Simulation summary

compound  functional  remark  free energy of adsorption with harmonic vibrational contributions at 200 °C and 10 Pa [eV]  free energy of adsorption with harmonic vibrational contributions at 300 °C and 10 Pa [eV]  free energy of adsorption with harmonic vibrational contributions at 400 °C and 10 Pa [eV]
PH3 adsorbed on δ-Ni2Si(100) (b < a < c setting) with Ni termination  r2SCAN+rVV10//rev-vdW-DF2  the same calculation in rev-vdW-DF2 missed its lab check on binding energies  -0.56  -0.34  -0.13